{"compound": "Pd₆AgAu₃", "space_group": "P2₁/m", "method": "r2SCAN", "Drude plasma energy ħΩ_p [eV]": 3.61, "rms electron group velocity at EF [×10⁵ m/s]": 3.22, "bulk resistivity × electron mean free path [×10⁻¹⁶ Ω m²]": 14.5, "lowest free-carrier plasma energy [eV]": 3.13, "maximum Drude plasma frequency [eV]": 4.18, "ρ × λ (best axis) [×10⁻¹⁶ Ω m²]": 10.4}
{"compound": "LaAgO₂", "space_group": "P6₃/mmc", "method": "r2SCAN", "B/G": 4.30, "compressional wave velocity [km s⁻¹]": 4.67, "shear sound velocity [km s⁻¹]": 1.97, "Debye velocity [km s⁻¹]": 2.22, "Debye temp. [K]": 246, "glass limit of κ_lat [W/(m K)]": 0.66}
{"compound": "Sc13Mg2", "space_group": "P-1", "method": "r2SCAN", "electric field gradient (EFG) Vzz at magnesium nuclei [×10²¹ V/m²]": 0.52, "quadrupole asymmetry parameter for magnesium": 0.33, "unsigned quadrupole coupling constant (QCC) of Mg [MHz]": 2.51, "Mg NQR frequency ν_NQR (highest line) [MHz]": 0.739}
{"compound": "SrZn2F7", "space_group": "Cmmm", "method": "r2SCAN", "PDOS(EF) of strontium 4d orbitals per eV per atom of Sr": 0.005, "PDOS(EF) of zinc 3d orbitals per eV per atom of Zn": 0.40, "PDOS(EF) of fluorine 2p orbitals per eV per atom of F": 0.41}
{"compound": "FrZnH₃", "space_group": "P2₁/c", "method": "r²SCAN shifted to the HSE06 gap", "E_onset (direct absorption, α = 1/μm) [eV]": 4.94, "calculated absorption onset relative to the band gap [eV]": 0.23, "E_onset (direct absorption, α = 10/μm) [eV]": 5.28, "direct-transition absorption coefficient α(589 nm) [per μm]": 0.00, "photovoltaic efficiency limit of a 0.5 μm film from direct optical transitions [%]": 0.0}
{"compound": "Ca₂Cu₃AlSi₄", "space_group": "P-4m2", "method": "r2SCAN", "Drude plasma energy ħΩ_p [eV]": 4.84, "rms electron group velocity at EF [×10⁵ m/s]": 8.41, "bulk resistivity × electron mean free path [×10⁻¹⁶ Ω m²]": 18.3, "lowest free-carrier plasma energy [eV]": 2.08, "maximum Drude plasma frequency [eV]": 5.75, "ρ × λ (best axis) [×10⁻¹⁶ Ω m²]": 13.1}
{"compound": "K₂CrHf₂Se₆", "space_group": "C2/m", "method": "HSE06", "calculated Eg^dir [eV]": 1.34, "calculated band gap including spin-orbit coupling [eV]": 1.27}
{"compound": "MnFe", "space_group": "Imma", "method": "r2SCAN", "d ln M/d ln V": 0.72, "modulus of hydrostatic compression [GPa]": 114}